## cubic LaIn₃ (Pm3̄m)
DFT-PBE results
D(E) averaged from about 0.2 eV below to about 0.2 eV above EF: 0.525 states/eV per atom

## orthorhombic Pb₃Si₅ (C222)
DFT-r2SCAN results
D(E) averaged from about 0.2 eV below to about 0.2 eV above EF: 0.430 states/eV per atom

## monoclinic Sn₂PbSiGe₄ (Pm)
DFT (LDA) results
D(E) averaged from about 0.2 eV below to about 0.2 eV above EF: 0.095 states/eV per atom

## fcc Pd
DFT (LDA) results
D(E) averaged from about 0.2 eV below to about 0.2 eV above EF: 2.259 states/eV per atom
mean Fermi speed: 2.773 10⁵ m/s

## HfMoN (P3m1)
DFT-PBEsol results
D(E) averaged from about 0.2 eV below to about 0.2 eV above EF: 0.308 states/eV per atom
mean Fermi speed: 5.748 10⁵ m/s
Drude ħω_p (rms average over x, y and z): 4.550 eV
ħω_p,ab: 4.438 eV
unscreened plasma frequency along c: 4.768 eV
⟨ρλ⟩ (orientational average): 14.31 10⁻¹⁶ Ω m²

## tetragonal HgBa₂CoO₄ (P4/mmm), +1.5% strain applied along the [100] axis
DFT-PBE results
D(E) averaged from about 0.2 eV below to about 0.2 eV above EF: 0.367 states/eV per atom
electron spin polarization in an energy window around EF: -51.46 %
largest local spin magnetic moment μ_spin: 1.617 μ_B

## monoclinic RuNi₃Ge₂Si₂ (Pm)
DFT-PBEsol results
D(E) averaged from about 0.2 eV below to about 0.2 eV above EF: 0.244 states/eV per atom

## ReSeTe (P-3m1)
DFT (LDA) results
D(E) averaged from about 0.2 eV below to about 0.2 eV above EF: 0.738 states/eV per atom